{"formula": "Cd4TeS3", "sg": "Pm-3m, no. 221", "xc": "DFT (PBEsol)", "remark": "doubtful: the cell and its end members may not have kept one structure", "mixing enthalpy with respect to Fm-3m CdTe and Fm-3m CdS [meV atom⁻¹]": 79.33}